Computed values

Calculations on the 180° domain wall on the (11-20) plane in wurtzite Al0.542Sc0.458N (armchair IDB, one random alloy configuration, 240 sites) with PBEsol on r2SCAN+rVV10 geometries (remark: not checked against measurements) yield a wall energy of 150 mJ/m² and a mean barrier for the wall to move one step, held flat of 101 mJ/m².